Ni3Si [Pm-3m], H trapped at a vacancy of Ni; r2SCAN+rVV10 on rescaled r2SCAN geometries (remark: not checked against measurements); log₁₀(N_vac/N_host) for a trapped H fraction of 0.5 at T = 100 °C: -7.4; log₁₀(N_vac/N_host) for a trapped H fraction of 0.5 at T = 400 °C: -4.5; log₁₀(N_vac/N_host) for a trapped H fraction of 0.5 at T = 800 °C: -3.2
gas-phase dissociative ionization e⁻ + Zr(OtBu)4 → Zr(OtBu)3 + OtBu⁺ (rearranged) + 2 e⁻; B2GP-PLYP-D3(BJ)//ωB97X-D3(BJ) (remark: not checked against measurements); thermodynamic energy threshold E_thr at 0 K: 10.97 eV
slab model of the tetragonal HfO₂ (001) surface (P42/nmc, free-standing, 3 cation layers), indices defined for lattice constants 3.6, 3.6, 5.2 Å, nothing adsorbed, not allowed to lower its symmetry; LDA on r2SCAN+rVV10 geometries (remark: not checked against measurements; keeps its phase only while its symmetry is held); γ_surf (mean of both faces): 1.69 J m⁻²; ΔE_tot w.r.t. the bulk P21/c phase: 1009.4 meV per cation; magnitude of the vacuum-level offset between the two faces: 0.00 eV
Si₃N₄(0001) (β phase, NH₂: 6.0 nm⁻², NH: 6.0 nm⁻²), Si atom (bonded to 3 Cl and Si, and to N of the surface) of intact adsorbed Si2Cl6, at a coverage of 0.67/nm²; PBEsol ΔSCF on r2SCAN+rVV10 geometries (remark: not checked against measurements); Si 2p3/2 BE shift (reference: Si attached to Si and 3 Cl in Si₂Cl₆ vapor): -2.62 eV
the aqueous equilibrium [Cu(C6H5N3)(H2O)5]²⁺ ⇌ [Cu(C6H4N3)(H2O)4]⁺ + H2O + H⁺, ligand, in any protonation state: benzotriazole; r2SCAN-D4/SMD//B3LYP-D4 with no outer waters and a literature proton hydration energy (remark: the same calculation in ωB97M-V/SMD missed its lab check; the method's mean absolute error on like measurements is 4.0 log units; a structure keeps a stray imaginary mode); acid dissociation constant (pKa) at 25 °C: 2.5
conversion of adsorbed IrHF₅ and adsorbed hydrogen into adsorbed IrF₅ and adsorbed H₂ on Al/Ir-terminated IrAl(110); optB88-vdW//rev-vdW-DF2 (remark: this method puts whole depositions too far uphill); surface reaction energy ΔE, each adsorbate in its own cell: 0.15 eV
B₂H₆ on fluorinated β-phase Ga₂O₃(010) with terminal and bridging F densities of 2.9 and 8.7 nm⁻², coverage 0.73 × 10¹⁴ cm⁻², molecular state; r2SCAN+rVV10 (remark: the surface is metastable, as it has a lower form); substrate deformation energy E_def,sub: 0.15 eV; E_def(adsorbate): 0.05 eV; interaction energy of the strained adsorbate and surface in the distortion/interaction analysis: -0.87 eV; nonlocal correlation contribution to the adsorption energy (dispersion): -0.23 eV
TiN [Fm3̄m, cubic], unsupported (100) film with a thickness of 2.96 nm, made, number of atomic layers N = 14; RPBE on rescaled r2SCAN geometries (remark: this method missed its lab check on elements' work functions); work function: 2.76 eV
CH₃CCHCCH₂ on the Al-terminated (100) surface of RuAl; rev-vdW-DF2; q_Bader(ads): -1.57 e; adsorbate-induced work function change, one adsorbate per 1.07 nm²: 0.65 eV; highest-frequency harmonic mode of the adsorbate: 3017 cm⁻¹
cubic GaP, Mo at an interstitial site (Moᵢ); r2SCAN; nearest-neighbour Mo–Ga distance, charge state +2: 2.52 angstrom; nearest-neighbour Mo–Ga distance, charge state +1: 2.49 angstrom; nearest-neighbour Mo–Ga distance, charge state 0: 2.48 angstrom
gaseous (2,4-dimethylpentadienyl)(ethylcyclopentadienyl)ruthenium (Ru(EtCp)(dmpd)), C atom (bonded to 3 H and C; C-C 1.52 Å), isolated, in vacuum; r2SCAN+rVV10; internuclear distance of the carbon-hydrogen bond: 1.09 angstrom
amorphous indium gallium zinc oxide with an atomic ratio of In:Ga:Zn = 2:2:1, Ga atom (neighbours O at 1.84, 1.86, 1.88, 2.00 and 2.24 Å; nearest metal In at 2.83 Å), undefected host, quenched structure no. 1; r2SCAN ΔSCF (remark: not checked against measurements; a learned potential made the glass); ΔE_B(Ga 2p) with respect to the pristine-film Ga average: -0.08 eV
anosovite-type Ta₃N₅, Mo at an interstitial site (Moᵢ); r2SCAN with HSE06 band edges (remark: a lower state may be missing; less sure for a partly filled d or f shell); (2+/0) level relative to the valence band maximum: 1.88 eV; (2+/0) level's depth below the conduction band minimum: 0.39 eV
rutile TiO₂, Pd substitutional on Ti (Pd(Ti)); G0W0 from r2SCAN + r2SCAN relaxation energies (remark: less sure for a partly filled d or f shell; a lower state may be missing; a charge may not be stable; the host's gap is unsure; a doubtful quasiparticle; not converged with the cell's size; not checked against measurements); (3−/4−) level relative to the valence band maximum: 3.01 eV
Mo(NH)Cl₂(ad) → MoNCl₂(ad) + H(ad) on β-Mo₂N(001) (Mo/N-terminated); rev-vdW-DF2 (remark: the barrier may be too low, as DFT didn't follow the whole path); N-H bond length in the transition state (breaking bond): 1.34 angstrom; transition-state imaginary-mode wavenumber with immobile slab atoms, sign dropped: 1194 cm⁻¹; Q_ads^TS (Bader, net): -1.12 e; zero-point energy correction to the forward activation energy: -0.12 eV
amorphous indium gallium zinc oxide with an atomic ratio of In:Ga:Zn = 3:1:2, O atom (neighbours Zn at 1.87 Å (which has 3 O), Zn at 1.97 Å (4 O), In at 2.14 Å (6 O); 3.0 Å from the defect) at an O vacancy (charge +1; the missing O was bonded to 1 In, 1 Ga and 2 Zn; nearest metals Ga at 2.0 Å, Zn at 2.1 Å, Zn at 2.3 Å, In at 2.6 Å and Ga at 3.3 Å); HSE06 on r2SCAN geometries (remark: a learned potential made the glass; this form is never the stable one in HSE06); s-orbital spin population in the atom's PAW sphere: 0.002 electrons; n_p↑ − n_p↓ within the atomic PAW sphere: 0.023 electrons